First-principles data

Crystal  System  Method  Remark  Zn 2p core-level shift (CLS) from the mean Zn binding energy in the pristine film [eV]
amorphous InGaZnO4  Zn atom (with a share of the trapped electrons; neighbours O at 1.96, 1.98 and 2.18 Å; nearest metal In at 2.78 Å; 4.15 Å from the defect) at interstitial H (charge -1; as a hydroxyl; nearest metals Zn at 2.4 Å, Ga at 2.5 Å, Ga at 2.7 Å, Zn at 2.9 Å and Zn at 2.9 Å)  LAK ΔSCF on r2SCAN geometries  not checked against measurements; a learned potential made the glass; it may ionize in a larger cell; metals trap two of the electrons, and in HSE06 such forms are almost never as stable as charge +1; without the cell's charged background, about 0.2 eV higher per unit of positive charge  -0.53